crystal	space group	method	result
Rb₂K₄Co₂O₅	P4₂/mnm	r2SCAN+U	average Bader charge of Rb 0.80 e; average Bader charge of K 0.80 e; average Bader charge of Co 1.02 e; average Bader charge of O -1.37 e
Ba₃BPS₇	Pnma	r2SCAN+rVV10	average Bader charge of Ba 1.52 e; average Bader charge of B 1.75 e; average Bader charge of P 1.63 e; average Bader charge of S -1.13 e
Ti5Si3	P63/mcm	r²SCAN	average Bader charge of Ti 1.14 e; average Bader charge of Si -1.89 e
Ba₃Rh₄In₄	I4̄3m	r²SCAN	average Bader charge of Ba 1.18 e; average Bader charge of Rh -0.81 e; average Bader charge of In -0.07 e
Ca₃Cu₂Ag₄	C2/m	r²SCAN	average Bader charge of Ca 1.39 e; average Bader charge of Cu -0.57 e; average Bader charge of Ag -0.76 e
Rb₃Co₂Br₈	R3̄m	r2SCAN+U+rVV10	average Bader charge of Rb 0.87 e; average Bader charge of Co 1.07 e; average Bader charge of Br -0.59 e
Co₂HfNb₄Se₁₂	C2/m	r2SCAN+rVV10	average Bader charge of Co 0.26 e; average Bader charge of Hf 1.49 e; average Bader charge of Nb 1.56 e; average Bader charge of Se -0.69 e
Ho₄Zn₅Ge₆	Cmc2₁	r²SCAN	average Bader charge of Ho 1.57 e; average Bader charge of Zn 0.12 e; average Bader charge of Ge -1.15 e